crystal, space group, case, theory, magnetic moment [μ_B/atom]
FePt5, P-62m, "(10-10) surface, 8.2 Å film", LDA, 0.77
Ni9Hf4Ti5, "P31m, no. 157", -, OFR2, 0.12